Computed values

compound	space group	method	remark	energy of mixing ΔE_mix (reference states: Pt2PdGe and Pt2AgGe, both in space group C2/m) [meV/atom]
Pt4AgPdGe2	No. 8	HISS+SOC	doubtful: it includes the strain energy of another functional's geometry	4.569